DFT results

With r2SCAN+D3(BJ)-ATM+SOC, we obtain for a freestanding sheet of InS (R-3m, rhombohedral) (2 layers) a cleaving energy of 0.23 J m-2. Calculations on a freestanding sheet of CoSI (C2/m, monoclinic) (1 layer) with r2SCAN+rVV10 yield a cleaving energy of 0.30 J m-2. With rVV10, we obtain for a freestanding sheet of CdSn2I6 (C2/m, monoclinic) (1 layer) a cleaving energy of 0.26 J m-2. Calculations on a sheet of InGa3Se3S (Pm) (1 layer) with PET-OMat-S+D3(BJ) (machine-learned potential) yield a cleaving energy of 0.29 J m-2. Calculations on a freestanding sheet of CuCN2 (Cmcm, orthorhombic) (1 layer) with rev-vdW-DF2 yield a cleaving energy of 0.48 J m-2. Calculations on a freestanding sheet of Ga8Te3Se5 (Cm, monoclinic) (2 layers) with r2SCAN+D3(BJ) yield a cleaving energy of 0.29 J m-2. Calculations on a freestanding sheet of HfSeTe (Pm, monoclinic) (2 layers) with r2SCAN+D3(BJ) yield a cleaving energy of 0.33 J m-2. Calculations on a freestanding sheet of TaMo2Se6 (Cm, monoclinic) (2 layers) with r2SCAN+D3(BJ) yield a cleaving energy of 0.52 J m-2. With HSE06+D3, we obtain for a freestanding sheet of In3Ga3S2Te4 (Cm, monoclinic) (2 layers) a cleaving energy of 0.18 J m-2. Calculations on a freestanding sheet of MoO2Cl2 (Pmc21, orthorhombic) (1 layer) with rVV10 yield a cleaving energy of 0.11 J m-2. Calculations on a freestanding sheet of 1T-HfS2 (1 layer) with r2SCAN+D3(BJ) yield a cleaving energy of 0.33 J m-2. With rev-vdW-DF2, we obtain for a freestanding sheet of PtSe2 (R-3m, rhombohedral) (2 layers) a cleaving energy of 0.31 J m-2.